Computed values

Compound, Symmetry, System, Theory, Remark, "Initial-state S 2p BE shift vs. pristine bulk (one atom, 2.5 Å from defect center) [eV]", "Initial-state S 2p core-level shift (CLS) in binding energy vs. pristine bulk, mean over 2 atoms 2.6 Å from the defect centre [eV]", "Initial-state Mo 3d core-level shift (CLS) in binding energy vs. pristine bulk, mean over 2 atoms 2.6 Å from the defect centre [eV]", "Initial-state S 2p core-level binding energy shift relative to the pristine crystal, averaged over 2 atoms at 3.4 Å from the defect center (lower value of 2 inequivalent site types at that distance) [eV]", "S 2p BE shift vs. defect-free bulk in the initial-state approximation (single atom 3.4 Å from the defect centre, higher-valued of 2 environments at this distance) [eV]", "Initial-state Mo 3d core-level shift (CLS) in binding energy vs. pristine bulk, mean over 2 atoms 3.4 Å from the defect centre [eV]"
2H-MoS2, P63/mmc, "Cl on S's site next to Nb on Mo's site, 2H polytype, at the measured lattice, charge 0", r2SCAN meta-GGA, "such values missed their lab check, which had only other elements", -0.22, -0.28, 0.14, -0.27, 0.04, -0.08